First-principles data

With a learned potential, harmonic, on a structure that the potential relaxed and DFT didn't, we obtain for AgBe2InTe4 in Pc a lowest optical phonon at Γ (negative if imaginary) by a learned potential of 37 cm⁻¹, a highest phonon at Γ without the LO shift by a learned potential of 490 cm⁻¹, a lowest phonon among the waves that double the cell (negative if imaginary) by a learned potential of 33 cm⁻¹, a most imaginary phonon (negative, or 0 if there is none) by a learned potential of 0 cm⁻¹, a top of the phonon spectrum by a learned potential of 500 cm⁻¹ and a mean phonon frequency by a learned potential of 194 cm⁻¹.